Formula	Symmetry	Functional	Result
orthorhombic Pd$_{14}$AgZn	Amm2	DFT (r2SCAN)	4d-projected local density of states at the Fermi level per eV per palladium atom 1.08; 4d-projected local density of states at the Fermi level per eV per silver atom 0.092; 3d-projected local density of states at the Fermi level per eV per zinc atom 0.005
B2 YbIr	-	DFT (r2SCAN)	ytterbium site moment 0.63 μB
monoclinic BaSn$_{2}$O$_{2}$(OH)$_{2}$	P2$_{1}$/m	r2SCAN+rVV10	O 2p orbital occupancy per atom 5.1; VBM-referenced center of mass of the occupied O 2p partial DOS -3.57 eV; H 1s orbital occupancy per atom 0.3; VBM-referenced center of mass of the occupied H 1s partial DOS -6.89 eV
RbSnVCl6	P312	r2SCAN+U+rVV10	rubidium electric field gradient (V$_{zz}$) -1.74 ×10²¹ V/m²; EFG asymmetry (Rb) 0.00; magnitude of the Rb quadrupole coupling constant 5.63 MHz; highest zero-field quadrupole resonance frequency of the Rb nuclei 2.82 MHz; tin electric field gradient (V$_{zz}$) 3.48 ×10²¹ V/m²; EFG asymmetry (Sn) 0.00
C10H10Br2CdN2	Pnnm	r2SCAN+rVV10 shifted to the HSE06 gap	refractive index at 589 nm for light polarized along a 1.91; refractive index along the b axis at 589 nm 1.90; c-axis refractive index at 589 nm 1.65
CaPtAu	Imma	DFT (r2SCAN)	Pt 5d orbital occupancy per atom 9.3; barycentre of the filled part of the Pt 5d band referenced to the Fermi energy -3.03 eV; Au 5d orbital occupancy per atom 9.7; barycentre of the filled part of the Au 5d band referenced to the Fermi energy -5.01 eV
Ba3PuSe7	Imm2	r2SCAN+rVV10	m$_{e}$* 14.00 m₀
orthorhombic BaCaTa$_{2}$O$_{7}$	Immm	hybrid DFT (HSE06)	calculated smallest valence-to-conduction band separation at the same k-point 4.17 eV; calculated band gap with SOC 3.85 eV; calculated smallest direct gap including spin–orbit coupling (SOC) 4.15 eV